DFT results

We ran MS1 on the neutral magnesium vacancy in tetragonal Au6Mg (space group P4/mmm) (magnesium-rich, 28 atoms/cell) (remark: doubtful: it includes the strain energy of another functional's geometry) and found that its E_f is 2.32 eV.
When the neutral arsenic vacancy (site 2 of 7) in monoclinic Al2GaIn4As7 (space group Cm) (42-site supercell, all Δμ = 0 relative to the elemental phases) is calculated with DFT-PBEsol (remark: doubtful), the E_f is 2.58 eV.
We ran rVV10 on a neutral tin-on-platinum antisite in trigonal Pt2Sn2TaSe10 (space group P-3m1) (45-site supercell, all Δμ = 0 relative to the elemental phases) and found that its E_f is 0.03 eV.
When a neutral phosphorus-on-gallium antisite (next to 2 As and 2 P) in tetragonal Al4Ga3P2As5 (space group I-4m2) (28-site supercell, all Δμ = 0 relative to the elemental phases) is calculated with WC (remark: doubtful: it includes the strain energy of another functional's geometry), the E_f is 2.29 eV.
We ran PET-OMat-S+D3(BJ) (machine-learned potential) on the neutral hafnium vacancy (site 2 of 4) in trigonal ZrHf4S9Se (space group P3m1) (60-site supercell, all Δμ = 0 relative to the elemental phases) (remark: doubtful: the cell, or its vacuum, may be too small for this result) and found that its E_f is 6.38 eV.
When a neutral N vacancy (site 2 of 4) in ScIn6GaN8 (space group C2/m) (32-atom cell, from the pure elements) is calculated with DFT-HSE06 (remark: doubtful: it includes the strain energy of another functional's geometry), the E_f is 1.92 eV.
When the neutral silver vacancy in tetragonal Cu2AgCl4 (space group P-42m) (28-site supercell, all Δμ = 0 relative to the elemental phases) is calculated with MACE-MPA-0 (machine-learned potential), the E_f is 0.70 eV.
When the neutral carbon vacancy (next to 3 Si and 1 Sn) in triclinic Sn2Si4C3Ge3 (space group P1) (24-site supercell, all Δμ = 0 relative to the elemental phases) is calculated with DFT-HSE06 (remark: doubtful: it includes the strain energy of another functional's geometry), the E_f is 0.19 eV.
When a neutral vanadium-on-titanium antisite in cubic RuV2Ti (space group F-43m) (32-site supercell, all Δμ = 0 relative to the elemental phases) is calculated with DFT-r2SCAN, the E_f is -0.06 eV.
When the neutral scandium vacancy (site 4 of 4) in orthorhombic GaInSc4N6 (space group Pmm2) (24-site supercell, all Δμ = 0 relative to the elemental phases) is calculated with WC (remark: doubtful: it includes the strain energy of another functional's geometry), the E_f is 9.62 eV.
When the neutral silicon vacancy in orthorhombic WTiSi (space group Pnma) (24-site supercell, all Δμ = 0 relative to the elemental phases) is calculated with DFT-PBEsol, the E_f is 3.81 eV.
When a neutral interstitial hydrogen atom in monoclinic Ga2Si2O7 (space group C2/m) (33-site supercell, all Δμ = 0 relative to the elemental phases) is calculated with PET-MAD-S 1.6+D3(BJ) (machine-learned potential), the E_f is 0.34 eV.